First-principles data

We ran r²SCAN+rVV10 on Tl4GaI5 (I4) and found that its formation energy is -0.61 eV/atom.

When Na3Bi2PuTe6 (C2/m) is calculated with r²SCAN+rVV10, the formation energy is -0.88 eV/atom.

We ran r2SCAN on Cu2SnSiAs4 (I-4) and found that its formation energy is -0.04 eV/atom.

When monoclinic Ba$_{2}$CaS$_{6}$Sr$_{3}$ (C2/m, #12) is calculated with r²SCAN+rVV10, the formation energy is -2.44 eV/atom.

We ran r²SCAN+rVV10 on rhombohedral PdPtTe$_{3}$ (R-3, #148) and found that its formation energy is -0.31 eV/atom.

When tetragonal Ca$_{2}$Ir$_{4}$MnSi$_{3}$ (P-4m2, #115) is calculated with r2SCAN, the formation energy is -0.90 eV/atom.

When orthorhombic Pt$_{3}$Rh$_{2}$Sn (Fddd, #70) is calculated with r2SCAN, the formation energy is -0.20 eV/atom.

We ran r²SCAN+U on monoclinic Br$_{4}$F$_{2}$Rb$_{2}$U (C2/m, #12) and found that its formation energy is -2.46 eV/atom.

When tetragonal RaCuCmO$_{2}$(BO$_{3}$) (P4bm, #100) is calculated with r2SCAN, the formation energy is -2.62 eV/atom.

We ran r²SCAN+rVV10 on monoclinic C$_{2}$H$_{12}$FFeN$_{6}$O$_{8}$S$_{2}$ (C2/c, #15) and found that its formation energy is -0.90 eV/atom.

When tetragonal Au$_{2}$CuPd$_{5}$ (I4/mmm, #139) is calculated with r2SCAN, the formation energy is -0.08 eV/atom.

When cubic AgGeLaSr (F-43m, #216) is calculated with r2SCAN, the formation energy is -0.55 eV/atom.

We ran r2SCAN on orthorhombic Sn$_{6}$Ti$_{5}$Zr$_{5}$ (Amm2, #38) and found that its formation energy is -0.55 eV/atom.

When monoclinic Ba$_{2}$Cu$_{2}$PuS$_{5}$ (C2/m, #12) is calculated with r2SCAN, the formation energy is -1.71 eV/atom.

We ran r²SCAN+U on CsMn(HSO4)(SO4)·2H2O (P1) and found that its formation energy is -1.58 eV/atom.

We ran r2SCAN on tetragonal Cd$_{2}$CsF$_{6}$K (P4/mmm, #123) and found that its formation energy is -2.71 eV/atom.

We ran r2SCAN on CoNi2Pt (I4/mmm) and found that its formation energy is -0.07 eV/atom.

We ran r2SCAN on rhombohedral Ag$_{5}$IO$_{6}$ (R-3c, #167) and found that its formation energy is -0.27 eV/atom.

When monoclinic Ag$_{2}$Bi$_{5}$Sr$_{5}$ (C2/m, #12) is calculated with r²SCAN+rVV10, the formation energy is -0.83 eV/atom.

When monoclinic PmPrRb$_{2}$Se$_{4}$ (P2/m, #10) is calculated with r²SCAN+rVV10, the formation energy is -2.02 eV/atom.

When LiRhPdIn (F-43m) is calculated with r2SCAN, the formation energy is -0.52 eV/atom.

We ran r²SCAN+rVV10 on trigonal BrCuS (P-3m1, #164) and found that its formation energy is -0.31 eV/atom.

When monoclinic CrSe$_{2}$Sn (P2$_{1}$/m, #11) is calculated with r²SCAN+rVV10, the formation energy is -0.57 eV/atom.

When tetragonal Pd$_{15}$PtSn$_{4}$ (P4/mmm, #123) is calculated with r2SCAN, the formation energy is -0.40 eV/atom.